DFT results

At the PET-OMat-S (machine-learned potential) level, C40 chromium disilicide (biaxially strained by -1.5% in the (0001) plane, cell otherwise fixed) shows an energy difference ΔE with respect to the unstrained lattice of 8.190 meV/atom and a mean in-plane stress (negative in compression) of -7.682 GPa.

According to r2SCAN+D3(BJ), LuScTe2BrCl (Pmm2) (+3% biaxial strain in the (001) plane) has an energy difference ΔE with respect to the unstrained lattice of 16.56 meV/atom and a mean in-plane stress (negative in compression) of 2.689 GPa.

At the LAK level, Si2SnGe (Cc) (-2% uniaxial strain along [001]) shows an energy difference ΔE with respect to the unstrained lattice of 4.225 meV/atom and an axial stress under uniaxial loading (tensile positive) of -2.713 GPa.

According to DFT-LDA, Mg2SeTe (R-3m) (+1% uniaxial strain parallel to [1-100]) has an energy difference ΔE with respect to the unstrained lattice of 0.640 meV/atom and an axial stress under uniaxial loading (tensile positive) of 0.945 GPa.